Simulation summary

compound & space group & theory & volume [Å³ per atom] \\
\hline
tetragonal CdCu$_{2}$GeTe$_{4}$ & I$\bar{4}$ & r2SCAN meta-GGA & 28.8 \\